DFT results

ErCoIn5 (space group P4/mmm), copper substitutional on cobalt, 1 out of 4 | r2SCAN (remark: doubtful) | DOS within ~0.4 eV of EF: 0.663 states/eV per atom | spin polarisation of the electronic states near the Fermi level: -41.88 % | net spin magnetisation per cell: 10.71 μ_B
Ag2In3Bi (space group Fmm2) | r2SCAN | lattice parameter a: 5.806 Å | unit-cell edge length b: 9.818 Å | c: 9.999 Å
Ni5CuGe2 (space group Pbam), silicon substitutional on germanium, 1 out of 8 | SOGGA11 (remark: doubtful: it includes the strain energy of another functional's geometry) | substitutional energy: -0.09 eV
Zr2CuAs4 (space group P-4m2), neutral Zr vacancy, 28-atom cell | r2SCAN | average nearest-neighbor outward relaxation at the defect site: -0.029 Å | maximum change in position of a host atom: 0.084 Å
RaCd2P2 (space group I4/mmm), neutral Cd interstitial, 25-atom cell, from the pure elements | MS-PBEl | energy of formation: 3.79 eV
ordered Hf0.5Zr1.5Au (space group P4mm) | SevenNet-l3i5 (machine-learned potential) | mean atomic volume: 21.2 A^3/atom
Rb3NbSe3Te (space group R3m), neutral missing niobium atom, 32 atoms/cell | GW (G0W0@r²SCAN) | calculated max. energy gap near EF: 1.821 eV | calculated E_LUMO − E_HOMO: 1.821 eV
TiNiAl2 (space group P3m1), (11-20) facet, 5.6 Å thick film | PET-OMat-S (machine-learned potential) | γ_surf: 1.34 J/m²
Co2HfSi2 (space group I4/mmm), antimony substitutional on silicon, 1 out of 10 | rVV10 (remark: doubtful: it includes the strain energy of another functional's geometry) | substitutional energy: 2.54 eV
KNa2YCl6 (space group R3), selenium substitutional on chlorine (site 1 of 2), 1 out of 18 | r²SCAN+D3(BJ)-ATM (remark: doubtful: it includes the strain energy of another functional's geometry) | substitutional energy: 3.23 eV
TiPo (space group P63/mmc), (10-10) facet, 12.9 Å thick film | LDA (remark: doubtful: it includes the strain energy of another functional's geometry) | γ_surf: 0.55 J/m²
SrMgZnGa2 (space group I-4m2), (100) facet, 8.7 Å thick film | HSE12s | DOS within ~0.2 eV of EF: 0.441 states/eV per atom
SiO2 (space group R32), (10-10) facet, 4.6 Å thick film | revTPSS | ionization energy: 7.17 eV; vs experiment: SiO2 (amorphous): ionisation energy 9.4 eV
Ti7Nb3 (space group C2/m), (010) facet, 9.2 Å thick film | HSEsol | electron work function: 4.66 eV
La3N2S (space group P-3m1), neutral missing sulfur atom, 24 atoms/cell | LDA | DOS within ~0.4 eV of EF: 0.349 states/eV per atom
ordered Ba0.75Sr0.25Au2AlSn (space group I4mm) | PBEsol | mean atomic volume: 23.4 A^3/atom
ordered Cd0.25Hg0.75S (space group Amm2) | HSE06 | calculated band gap Eg: 0.60 eV
Cu2ZnO3 (space group Pmmn), (100) facet, 3.9 Å thick film | WC (remark: doubtful: it includes the strain energy of another functional's geometry) | γ_surf: 1.20 J/m²
Mo2SSe2Te, sheet | r2SCAN (remark: doubtful) | ionization energy: 5.09 eV
Mg6AuZn (space group I4/mmm) | MACE-MPA-0 (machine-learned potential) | lowest zone-centre optic mode frequency (negative when imaginary): 48.06 cm-1
Mn4CoAl5 (space group P4/mmm), (110) facet, 7.8 Å thick film | r²SCAN+rVV10 (remark: doubtful) | spin polarisation of the electronic states near the Fermi level: -36.92 %
La2RhPtP2 (space group P-6m2) | LDA | DOS within ~0.2 eV of EF: 0.363 states/eV per atom
CdSn5Se6 (space group C2/m), neutral Sn-on-Se antisite (site 2 of 2), 36-atom cell, from the pure elements | r2SCAN | energy of formation: 1.78 eV
VTa2NbC4 (space group I-4m2), neutral V-on-Ta antisite (site 1 of 2), 32-atom cell | v2-sregTM | DOS within ~0.4 eV of EF: 0.426 states/eV per atom